Calculated properties

| formula | space group | case | theory | remark | result |
|---|---|---|---|---|---|
| Sc-doped wurtzite GaN with Sc on 25% of cation sites, confined to alternate (0001) planes | - | Ga36Sc12N48 cell at its equilibrium lattice parameters | DFT (r2SCAN) | the same calculation in r2SCAN+rVV10 missed its lab check | high-frequency dielectric constant perpendicular to the c axis 5.74; high-frequency dielectric constant parallel to the c axis 5.76 |
| lone indium atom on a free-standing one-layer 1H-MoS2 membrane with one missing S atom in the top face | - | as adsorbed, incident from above | r²SCAN+rVV10 | - | q_Bader(In) 0.55 e; Hirshfeld-partitioned spin magnetization on In 0.02 μB; total magnetisation 1 μB; shortest In-Mo distance 3.40 angstrom |
| clean ruthenium (0001) surface | - | reaction RuCp2 → C10H9Ru* + H* (by C-H scission; RuCp2 = bis(cyclopentadienyl)ruthenium) at a full inhibitor layer of (dimethylamino)trimethylsilane (bound by SiMe3(NMe2) → SiC5H14N* + ½ H2; 1.9 per nm²), less one molecule per cell,, 1.57 nm² periodic slab, gas held at 10 Pa | transition-state theory on optB88-vdW//r²SCAN+rVV10 | not checked against measurements; other bonds change too; the inhibitors move aside, over an unknown barrier; with estimated vibrations | log10 of the reverse rate constant in s⁻¹ at 250 °C 8.9; decadic logarithm of the reaction probability per incident molecule at 250 °C 0.0 |
| interstitial H in amorphous In-Ga-O with an In/Ga atomic ratio of 3/1 | - | 180-atom supercell, sample 1 | DFT (r2SCAN) | a learned potential made the glass; not checked against measurements | arithmetic mean of the energies at all O sites, relative to the lowest-energy form found, at charge +1 0.83 eV; spread (standard deviation) of the site energies over all O sites, charge state +1 0.36 eV |
| A-lanthana | - | missing O atom (v_O), charge +1, spin 1/2, on the O site with 6 La at a mean 2.73 Å, about D3d symmetry, nucleus: La with 6 O at 2.30 to 2.72 Å, with the most spin, mean of 6 alike | PBEsol on HSE06 geometries | - | net unpaired spin inside the atomic Voronoi polyhedron 0.121 electrons |
| Hf2Si2O5N2 (amorphous) | - | reaction Hf-N + HF → Hf-F + H-N of one molecule with one Hf-N bond, mean of representative bonds, n = 3 | r²SCAN on r²SCAN+rVV10 geometries | the same calculation in r2SCAN+rVV10 missed its lab check on reaction energies; a learned potential made the glass; the search is unsure in glasses with a metal; many such bonds gave no path; at some sites the attacked bond doesn't fully break | reaction energy ΔE referenced to the isolated molecule and the bare glass, negative if favorable -0.52 eV |
| rhombohedral germanium telluride | - | Cd atom occupying a Ge lattice site (Cd_Ge) | hybrid DFT (HSE06) | this charge state isn't settled | Cd–Te nearest-neighbour bond length for charge -1 2.96 angstrom; off-center distance of the Cd dopant, charge state -1 0.04 angstrom |
| Hf5ZnSb3 | P6_3/mcm | at the r2SCAN equilibrium geometry | r²SCAN+SOC | - | average carrier speed at the Fermi level 3.42 ×10⁵ m/s |
| the reaction Ir(MeCp)(chd)* → Ir(cyclo[CH2CHCHCHCHCH])(MeCp)* + H* on Ir(111) precovered with 3.7 NH per nm² | - | 1.61 nm² cell, chd: 1,3-cyclohexadiene | optB88-vdW//rev-vdW-DF2 | the same calculation in rev-vdW-DF2 missed its lab check on clean surfaces' barriers; the barrier may be too high, as the path starts above the reactants' lowest state; the layer rearranges into a higher form than its reference, and a lower one may exist; the search may have missed a lower arrangement of the layer | forward barrier Ea,fwd, referenced to the adsorbed reactant 1.47 eV; transition-state energy referenced to the vapour-phase reactant 0.33 eV |
| regular Si-N bond near the interface of Si3N4 on the polar faces of GaN | - | 1.1 Å into the amorphous Si3N4 from interface 2, the N face, (000-1), of GaN against Si3N4, total charge 0, reaction: Si-N + HF → Si-F + H-N | RPBE + transition-state theory with a kT/h prefactor | one path at one site in one model; the bonds that change differ from those named; may include a change elsewhere in the stack; not checked against measurements | log10(kf/s⁻¹) with zero-point energy correction at 125 °C -27.1; log10(kf/s⁻¹) with zero-point energy correction at 400 °C -10.5; log10 of the reverse-reaction rate per second with zero-point vibrational energy correction, 125 °C -23.1; log10 of the reverse-reaction rate per second with zero-point vibrational energy correction, 400 °C -8.1 |
| amorphous In-Ga-Zn oxide (In:Ga:Zn = 2:1:1) | - | O atom (bonded to 2 In, 1 Ga and 1 Zn; 2.87 Å from the defect) at an O vacancy (charge +2; the missing O was bonded to 2 In and 2 Zn; nearest metals Zn at 2.2 Å, Zn at 2.4 Å, In at 2.5 Å, In at 2.7 Å and Ga at 2.9 Å) | DFT (r2SCAN) | such values missed their lab check; a learned potential made the glass; includes a lasting rearrangement of the glass | C_Q(¹⁷O) 2.43 MHz; EFG asymmetry parameter η 0.59 |
| dissociative electron attachment to gas-phase Ta(SiH3)Cl4 yielding Ta(SiH3)Cl3⁻ + Cl | - | - | B2GP-PLYP-D3(BJ)//ωB97X-D3(BJ) | not checked against measurements | 0 K thermochemical limit for the reaction 2.04 eV |
| OH-terminated amorphous SiO2 (4.1 OH nm⁻²) | - | band of the umbrella of CH3 bonded to N (mixed with the antisymmetric deformation of CH3 bonded to N; 4 modes per cell) at the reacting site before the step O-H* + O-Hf(NEtMe)3* → (O)2Hf(NEtMe)2* + HNEtMe (earlier: Hf(NEtMe)4 binds at O-H and loses NEtMe as HNEtMe), A_cell = 1.5 nm² | DFT (PBEsol) | not checked against measurements; one small patch, and a learned potential made the glass | integrated IR absorption intensity per cell, polarised along the surface normal 8.0 km/mol |
| free-standing (110) slab of monoclinic (P21/c) Hf0.5Zr0.5O2 with 8 cation layers | - | cations ordered in alternating Hf and Zr planes, 3 H2O per surface, in-plane cell area 38 Å² | r²SCAN on r²SCAN+rVV10 geometries | the same calculation in r2SCAN+rVV10 missed its lab check | surface formation energy (mean of both faces, relative to the crystal and free H2O at 0 K) -0.32 J/m2; adsorption energy per H2O relative to the bare film (negative if favorable) -1.505 eV |
| an extra Rh atom in amorphous Ru50Zr50 | - | relaxed from the largest voids, mean over sites | RPBE on r²SCAN geometries | the same calculation in r2SCAN missed its lab check; a learned potential made the glass; single hops understate the barrier to diffusion | lowest single-hop migration barrier 1.00 eV |
| H-covered Si0.5Ge0.5(001) 2×1 surface, epitaxially strained by −2.0% to match Si | - | reaction Ge2H6(g) + H* → GeH3* + GeH4(g) (exchange with a surface group; the molecule's Ge atom gives one of its own H atoms to the leaving group, and takes the surface's) at a surface Si atom, lateral cell area of 2.36 nm² | HSE06-D3(BJ)//r²SCAN+rVV10 | not checked against measurements; a lower path may exist; one random arrangement of the alloy | activation barrier relative to the adsorbed state 1.88 eV; saddle-point energy relative to the separated reactants 1.32 eV; Ea,rev (from adsorbed products) 1.83 eV; energetic span of the reaction path, desorption included (largest rise from any state to a later one) 1.88 eV |